Within optB88-vdW on rev-vdW-DF2 geometries, an ordered monolayer of the sulfonic acid C18H38O3S (R-SO3H → RSO3* + ½ H2, R = octadecyl) on adsorbate-free Au(111) surface (packing density 3.43 molecules/nm², 1 per supercell) (remark: this kind of calculation missed its lab check; such changes were mostly too negative; noisy by about 0.05 eV; without the herringbone reconstruction) is found to have a work function shift relative to the uncoated surface of 0.77 eV. Within r2SCAN ΔSCF on r2SCAN+rVV10 geometries, a surface Rh atom (bonded to 9 Rh, and to Ti of the adsorbate; 0.1 Å above the adsorbate-free surface's top heavy atom) beside reacted TiI4 (split into I3Ti (on Rh) and I (on Rh)) on bare Rh(111) slab (coverage 1.01 × 10¹⁴ cm⁻²) (remark: its lab check passed, but had no case like this; other products may be lower) is found to have a Rh 3d5/2 binding energy (referenced to the Fermi level, calibrated to one measured line) of 307.11 eV, a Rh 3d5/2 core-level shift with respect to the substrate line of -0.11 eV, a Rh 3d5/2 initial-state shift vs. the substrate line of -0.47 eV and a final-state contribution to the Rh 3d5/2 core-level shift relative to the substrate peak of 0.36 eV. An interstitial Br atom in CuAu-I ordered In$_{0.5}$Ga$_{0.5}$As (P$\bar{4}$m2) (ordered alloy, at the energy minimum of the migration path) was studied in r2SCAN (remark: not checked against measurements), where its relaxation volume of the defect with charge -1, electron chemical potential at the VBM equals 26.8 Å³ and its relaxation volume at charge -1, Fermi level at the bottom of the conduction band equals 11.4 Å³. A Ge-for-Si substitution next to a Hf-for-Si substitution in β-Si$_{3}$N$_{4}$ (P6$_{3}$/m) (total spin moment of 0 μB in the 0 charge state and 1 μB in the -1 charge state) was studied in HSE06 (remark: one charge is never the lowest (negative U); the pair isn't bound at some charges), where its total mass-weighted distortion ΔQ (0/-1) equals 2.34 amu^½ Å and its largest shift in atomic position between the relaxed 0 and -1 charge states equals 0.14 angstrom. The reaction O-Si(SiCl3)Cl2* + Me2NNH2 → O-Si(SiCl3)Cl(NHNMe2)* + HCl (co-reactant's ligand exchange; following O-H* + Si2Cl6 → O-Si(SiCl3)Cl2* + HCl; the grafted Si is bonded to one O of the surface; SiCl3 = trichlorosilyl) on α-cristobalite SiO$_{2}$(101) at a hydroxyl coverage of 4.9 nm⁻² (one OH per silanol Si) (simulation cell of area 1.63 nm²) was studied in r2SCAN+rVV10 (remark: not checked against measurements), where its E$_{ads}$ before reaction (negative = bound) equals -0.99 eV, its E(separated products) − E(separated reactants) equals -0.04 eV, its ΔE$_{rxn}$ (separated reactants → separated products, best site found) equals -0.14 eV, its reaction energy ΔE$_{r}$ before product desorption, referenced to the separated reactants equals -0.50 eV and its volatile by-product desorption energy equals 0.46 eV. Within HSE06 on r2SCAN geometries, an O atom (bonded to 3 In and 1 Zn; 3.66 Å from the defect) at an O vacancy holding one H (charge -1; as H on metal; the missing O was bonded to 2 In and 2 Zn; nearest metals Zn at 1.9 Å, In at 2.2 Å, In at 2.3 Å, Zn at 2.3 Å and Zn at 3.0 Å) in amorphous InGaZnO_x (In/Ga/Zn molar ratio 3/1/1) (remark: such values missed their lab check; a learned potential made the glass; it may ionize in a larger cell; metals trap two of the electrons, and in HSE06 such forms are almost never as stable as charge +1; the sign means little, as η is near 1) is found to have a ¹⁷O QCC (C_Q) of -2.04 MHz. Within HSE06 on r2SCAN geometries, an O atom (bonded to 2 Ga and 2 Zn at 1.88 to 2.20 Å) in amorphous InGaZnO_x (In/Ga/Zn molar ratio 2/1/2) (quenched structure 7, no defects) (remark: such values missed their lab check; a learned potential made the glass) is found to have a ¹⁷O QCC (C_Q) of -4.42 MHz. Within HSE06, a Ga-for-Ge substitution next to a Si-for-Ge substitution in rutile GeO$_{2}$ (charge 0, spin 1/2, about Cs symmetry, nucleus: Ge with 6 O at 1.88 to 1.93 Å, 4.29 Å from the atom with the most spin) (remark: the isotropic part lacks core polarization) is found to have a ⁷³Ge hyperfine principal value A$_{1}$ (ordered by increasing magnitude) of 0.97 MHz, a ⁷³Ge principal hyperfine coupling constant of intermediate magnitude of 0.98 MHz and a germanium-73 hyperfine interaction along the principal axis of strongest coupling of 1.01 MHz.